At the r²SCAN level, Zn<sub>2</sub>Rh<sub>2</sub>Mg (space group C2/m, #12) shows a ΔH<sub>f</sub> of -0.4 eV/atom.
At the r²SCAN level, Y2Ru3RhSi4 (space group P-4m2) shows a ΔH<sub>f</sub> of -1.0 eV/atom.
According to r²SCAN, Co<sub>8</sub>Fe (space group I4/mmm, #139) has a ΔH<sub>f</sub> of 0.0 eV/atom.
At the r²SCAN level, In<sub>8</sub>Pd<sub>4</sub>Sr (space group I4/mmm, #139) shows a ΔH<sub>f</sub> of -0.5 eV/atom.